{"compound": "orthorhombic InAsS₃", "space_group": "Cmc2₁", "system": "S_As", "method": "hybrid DFT (HSE06)", "charge-state transition level (+/-) referenced to the VBM [eV]": 0.54, "charge-state transition level (+/-) under the CBM [eV]": 0.96}
{"compound": "rhombohedral MgCN₂", "space_group": "R3̄m", "system": "Cu_Mg", "method": "r²SCAN with HSE06 band edges", "charge-state transition level (+/0) referenced to the VBM [eV]": 0.72, "charge-state transition level (+/0) under the CBM [eV]": 4.36, "charge-state transition level (0/-) referenced to the VBM [eV]": 2.28, "charge-state transition level (0/-) under the CBM [eV]": 2.81, "charge-state transition level (-/3-) referenced to the VBM [eV]": 4.59, "charge-state transition level (-/3-) under the CBM [eV]": 0.49}
{"compound": "MgSiO₃ perovskite", "system": "Vac_Si", "method": "r²SCAN with HSE06 band edges", "charge-state transition level (3-/4-) referenced to the VBM [eV]": 3.05, "charge-state transition level (3-/4-) under the CBM [eV]": 4.88}
{"compound": "chalcopyrite GaAlAs₂", "space_group": "I4̄2d", "system": "Vac_As", "method": "DD-RSH-CAM", "remark": "further charges may be stable", "charge-state transition level (3+/+) referenced to the VBM [eV]": 0.29, "charge-state transition level (3+/+) under the CBM [eV]": 1.85, "charge-state transition level (+/-) referenced to the VBM [eV]": 1.14, "charge-state transition level (+/-) under the CBM [eV]": 1.00, "charge-state transition level (-/3-) referenced to the VBM [eV]": 1.95, "charge-state transition level (-/3-) under the CBM [eV]": 0.19}